DFT results

amorphous SiO2 with 4.1 OH/nm², band of the C-C stretch of CH3 bonded to C (mixed with the C-C stretch of CH2 bonded to C and Si; one mode per cell) at the reacting site before the step O-H* + O-Si(nPr)Cl2* → (O)2Si(nPr)Cl* + HCl (earlier: Si(nPr)Cl3 binds at O-H and loses Cl as HCl), 1.5 nm² surface cell
functional: GGA-PBEsol
remark: not checked against measurements; one small patch, and a learned potential made the glass; rough, from few k-points
infrared intensity (per cell, summed over both in-plane directions): 30 km/mol